Within r2SCAN+D3(BJ), Ga₂Mg₂Se₅ [No. 164] is found to have a formation energy from the elements of -1.05 eV/atom. Within PET-OMat-S (machine-learned potential), ZnPd₃CuHf [No. 160] is found to have a formation energy from the elements of -0.42 eV/atom. InBa₂PO₆ [No. 225] was studied in HSE06, where its formation energy from the elements equals -2.25 eV/atom. Within PET-OMat-S (machine-learned potential), Nb2Mo3 [C2/m] is found to have a formation energy from the elements of -0.07 eV/atom. Zn₂Mg₂Ba [No. 139] was studied in r2SCAN, where its formation energy from the elements equals -0.15 eV/atom. Within r2SCAN, SnAlTa [No. 74] is found to have a formation energy from the elements of 0.07 eV/atom. Within r2SCAN+SOC, LaCuAu2 [I4/mmm] is found to have a formation energy from the elements of -0.45 eV/atom. Ru₃Ti₅ [No. 123] was studied in vdW-DF3-opt1, where its formation energy from the elements equals -0.61 eV/atom. Within LDA, Mo₃W₂Ta₄ [No. 164] is found to have a formation energy from the elements of -0.15 eV/atom. WGeSi [I4mm] was studied in LDA, where its formation energy from the elements equals -0.21 eV/atom. Within PBEsol, ordered Zr₀.₇₅Ti₁.₂₅N [No. 44] is found to have a formation energy from the elements of -1.40 eV/atom. Within PBEsol, Pb₂Sn₂CaS₅ [No. 44] is found to have a formation energy from the elements of -0.84 eV/atom.